Simulation summary

Crystal; System; Functional; Remark; Result
surface reaction CCH2CH2CO_ads → CCHCH2CO_ads + H_ads on single-crystal Ru(0001); -; RPBE//rev-vdW-DF2; -; intrinsic activation energy of the surface step, from the adsorbed reactant 0.73 eV
germanium dangling bond with two Si back-bonds and one Ge back-bond near the SiO2/Si0.5Ge0.5(001) interface, Si0.5Ge0.5 relaxed; located in Si0.5Ge0.5, interface 1 at a distance of 1.4 Å; HSE06; one site in one model; "integrated spin density in charge state -1 0.00 μ_B; minimum bond length at the Ge atom (Ge–Si bond), charge state -1 2.409 Å; IAO charge of the Ge atom, charge state -1 -0.23 e"